Calculated properties

compound & space group & functional & result \\
\hline
Sn$_4$Au$_2$Pd & R-3m, #166 & r2SCAN & width of the hyperbolic region 0.00 eV; interband ε$_2$ averaged over 800–2500 nm 47 \\
Ni2PdTe6 & P-31m & r2SCAN+rVV10 & per-atom electron population of the occupied Ni(3d) states 8.8; occupied Ni 3d band centre relative to E$_F$ -2.52 eV; per-atom electron population of the occupied Pd(4d) states 9.1; occupied Pd 4d band centre relative to E$_F$ -3.87 eV; per-atom electron population of the occupied Te(5s) states 1.9; occupied Te 5s band centre relative to E$_F$ -11.77 eV \\
Ag8AuTe6 & R-3 & r2SCAN+rVV10 & ⟨q$_{Bader}$⟩(Ag) 0.11 e; ⟨q$_{Bader}$⟩(Au) -0.14 e; ⟨q$_{Bader}$⟩(Te) -0.12 e \\
Al$_3$Mn$_3$V$_2$ & Immm, #71 & r2SCAN & ρ × λ (worst axis) 189 ×10⁻¹⁶ Ω m² \\
Ir$_6$FeMn & P4/mmm, #123 & r2SCAN & total DOS at the Fermi energy calculated with SOC 0.86 per eV per atom; atomisation energy per atom including spin-orbit effects 5.94 eV/atom \\
Rh$_2$MgK$_2$O$_6$ & R-3, #148 & HSE06 & highest Rh on-site moment magnitude within atom-centered spheres 0.62 Bohr magnetons \\
Ga$_6$CuRuBa$_2$ & R-3m, #166 & r2SCAN & Ba 5d projected DOS at the Fermi level (states/eV per Ba atom) 0.29; Ru 4d projected DOS at the Fermi level (states/eV per Ru atom) 1.14; Cu 3d projected DOS at the Fermi level (states/eV per Cu atom) 0.12; Ga 4s projected DOS at the Fermi level (states/eV per Ga atom) 0.049; Ga 4p projected DOS at the Fermi level (states/eV per Ga atom) 0.35 \\
ZrCu3 & Pmmn & r2SCAN & per-atom electron population of the occupied Zr(4d) states 3.4; occupied Zr 4d band centre relative to E$_F$ -2.50 eV; per-atom electron population of the occupied Cu(3d) states 9.7; occupied Cu 3d band centre relative to E$_F$ -3.31 eV \\